Simulation summary

1. ε-indium monoselenide (space group P-6m2), (0001) plane strained biaxially by -3%: PET-OMAD-S+D3(BJ) (machine-learned potential) lowest optical phonon at the zone centre (negative if imaginary) 16.60 cm⁻¹
2. orthorhombic BaSc2TiO6 (space group Imm2): rigid-ion Morse (force field) (remark: without LO-TO splitting) highest zone-center phonon 872 cm⁻¹
3. monoclinic SbGaSe2Te (space group Cm), (100) plane strained biaxially by +1%: PBE+D3(BJ) theoretical band gap 0.00 eV
4. WMoS4 (space group P-6m2), -1% uniaxial strain along [1-100]: PBE+D3(BJ) volume 17.2 Å³ per atom